* diamond cubic Si [Fd-3m], interstitial Fe, charge 0, spin 1, about Td symmetry, nucleus: Si with 4 Si at 2.35 to 2.36 Å, 4.72 Å from the atom with the most spin, mean of 4 alike: r2SCAN on HSE06 geometries net spin on the atom (in its Voronoi cell) -0.005 electrons